First-principles data

HfSbAs in P4/nmm by r²SCAN -> elastic stiffness constant C11 167 GPa, elastic stiffness constant C12 86.9 GPa, elastic stiffness constant C13 58.7 GPa, elastic stiffness constant C33 214 GPa, elastic stiffness constant C44 34.0 GPa, elastic stiffness constant C66 83.8 GPa